Simulation summary

crystal, space group, case, method, calculated minimum direct band gap [eV]
Cu2InGaO4, C2/m, +2% uniaxial strain along [001], LDA, 0.739
HfTi2O6, C2, -, PBE, 3.809
defect chalcopyrite HgAl2Se4, -, at 2 GPa, PBEsol, 1.562
Zn3O2S, Imm2, at 12 GPa, PBE, 0.732